Crystal; Symmetry; System; Theory; Remark; Result
Ni2GeSi; P21/m; -0.8% biaxial strain in the (100) plane; LDA; -; density of states within about 0.2 eV of the Fermi level 0.285 states/eV per atom
NbPI; P6̄m2; -; LDA; -; density of states within about 0.2 eV of the Fermi level 0.629 states/eV per atom
TaCrC₂; P4/mmm; -; r2SCAN; -; "density of states within about 0.2 eV of the Fermi level 0.212 states/eV per atom; mean Fermi velocity 5.996 10⁵ m/s; spin polarisation near the Fermi level 20.61 %; shear modulus (Hill average) 204.0 GPa; Young's modulus (Hill average) 495.0 GPa; elastic constant C11 573.6 GPa"
W2N; P-31m; +2% biaxial strain in the (0001) plane, other dimensions held; optB88-vdW; doubtful; density of states within about 0.2 eV of the Fermi level 0.516 states/eV per atom